DFT results

B3LYP-D4/C-PCM with 12 explicit outer waters run on aqueous [Y(HO2)(OH)(H2O)5]⁺, dodecahedral, singlet, ligand bound by 1 O and 1 OH, protonated at coordinated O; ligand, in any protonation state: peroxide finished: mean yttrium–ligand oxygen bond length = 2.295 angstrom, mean bond length from Y to the ligand's OH = 2.462 Å, mean Y–O(hydroxo) distance = 2.266 angstrom, d_avg(Y–OH₂) = 2.424 angstrom, hydrogen-bond number N_HB (donor: solute, acceptor: outer waters) = 10, count of accepted hydrogen bonds from outer-sphere water = 6